Calculated properties

| Crystal | Case | Theory | Remark | D_0 [eV] |
|---|---|---|---|---|
| the gas-phase dissociation CH2FCH2F → CH2F + CH2F | parent molecule: 1,2-difluoroethane | B2GP-PLYP-D3(BJ)//ωB97X-D3(BJ) | not checked against measurements | 3.82 |
| the gas-phase dissociation SiMe2(OMe)2 → SiMe(OMe)2 + CH3 | - | PBE0-D3(BJ)//ωB97X-D3(BJ) | not checked against measurements | 3.91 |